Calculated properties

glassy HfO₂–Y₂O₃–Al₂O₃ (71 mol% HfO₂, 23.2 mol% Y₂O₃, 5.8 mol% Al₂O₃) / r²SCAN+rVV10 (remark: a learned potential made the glass; this method failed its lab check; its conductivities tend to be low) / Allen-Feldman thermal conductivity at 300 K 0.843 W m-1 K-1 / thermal diffusivity a (T = 300 K) 0.341 mm²/s
glassy La₂O₃–Al₂O₃–HfO₂ (53.6 mol% La₂O₃, 28.2 mol% Al₂O₃, 18.2 mol% HfO₂) / r²SCAN+rVV10 (remark: a learned potential made the glass; this method failed its lab check; its conductivities tend to be low) / Allen-Feldman thermal conductivity at 300 K 0.719 W m-1 K-1 / thermal diffusivity a (T = 300 K) 0.336 mm²/s